Within DFT-r2SCAN, InY6P2Se3 (space group C2/m, #12) is found to have a plasma frequency ω_p of 2.98 eV, a r.m.s. Fermi speed of 5.29 ×10⁵ m/s, a ρ_0λ product of 31.0 ×10⁻¹⁶ Ω m², a lowest free-carrier plasma energy of 2.65 eV, an ω_p,max of 3.13 eV and a product of resistivity and electron mean free path along the most favourable axis of 28.4 ×10⁻¹⁶ Ω m².
rhombohedral holmium oxyfluoride was studied in r2SCAN shifted to the HSE06 gap, where its refractive index at 589 nm (E ⊥ c) equals 1.80 and its refractive index at 589 nm for light polarized along c equals 1.77. Measurements on HoOF (phase not stated) find a refractive index of 1.785 (at 589 nm).
Within DFT-r2SCAN, Pb2Zn2Rb3Cs (space group Pm, #6) is found to have a density of states effective mass for electrons of 0.24 m_e, an electron effective density of states (Nc) at 300 K of 3e+18 per cm³, an energy of the next conduction band above the lowest one of 0.21 eV, a hole eff. mass of 1.6 m_e, a m_dh* of 2.9 m_e and an effective density of states for holes at T = 300 K of 1.2e+20 per cm³.
Within DFT-r2SCAN, AlGa3Cu4Sr2 (space group P-4m2, #115) is found to have a wavelength of the dip in reflectivity of 710 nm and a dip reflectivity R_dip of 69 %.